Calculated properties

| formula | case | theory | remark | result |
|---|---|---|---|---|
| a-Ga-Zn-O (cation ratio Ga:Zn = 5:1) | O atom (bonded to 2 Ga and 1 Zn; 2.89 Å from the defect) at an O vacancy with one H 2.8 Å away (charge -1; as H on metal; the missing O was bonded to 3 Ga; the metals nearest to the vacant site are Ga at 1.5 Å, Ga at 1.6 Å, Ga at 2.3 Å, Ga at 2.9 Å and Ga at 3.1 Å) | HSE06 on r2SCAN geometries | such values missed their lab check; a learned potential made the glass; metals trap two of the electrons | electric quadrupole coupling constant C_Q of the O-17 nucleus 4.89 MHz |
| amorphous In-Ga-Zn oxide (In:Ga:Zn = 1:3:6) | O atom (bonded to 1 In, 1 Ga and 2 Zn; 2.75 Å from the defect) at an O vacancy holding one H (charge -1; as H on metal; the missing O was bonded to 1 In, 1 Ga and 2 Zn; nearest metals Zn at 1.5 Å, Ga at 1.7 Å, Zn at 2.0 Å, In at 2.6 Å and Ga at 3.5 Å) | r²SCAN | such values missed their lab check; a learned potential made the glass; metals trap two of the electrons, and in HSE06 such forms are almost never as stable as charge +1 | electric quadrupole coupling constant C_Q of the O-17 nucleus -2.26 MHz; asymmetry η_Q of the quadrupole coupling tensor 0.49 |